Computed values

DFT (PBEsol) run on ordered In0.5Ga0.5P (space group P3m1), biaxial ε∥ = -4.5%, (0001) plane finished: strain energy Es = 49.35 meV/atom, average in-plane normal stress (+ tensile, − compressive) = -8.239 GPa
DFT (PBE) run on dicesium sodium yttrium hexachloride (space group Fm-3m) finished: mean high-frequency relative permittivity = 2.692, directionally averaged long-wavelength refractive index = 1.641, signed birefringence (nε − nω) = 0.000
r2SCAN+D3(BJ) run on spinel Y2CdS4, under biaxial strain of +1% in the (001) plane, other dimensions fixed finished: hole effective mass (harmonic mean over directions) = 0.681 m0
DFT (PBEsol) run on Mn2FePd (space group P4/mmm), at the lattice parameters of Mn2FeNi finished: net spin moment = 1.80 μB/atom